Computed values

amorphous HfO₂ film between (111)-oriented platinum electrodes, Pt atom (bonded to 9 Pt at 2.72 to 2.85 Å; in the electrode's outer plane) in a stack by LAK ΔSCF on r2SCAN geometries (remark: atoms' shifts narrowly missed their lab check; one small model of the interface; the stack has a lower, rebuilt form) => Pt 4f CLS vs. mean BE inside the electrode -0.17 eV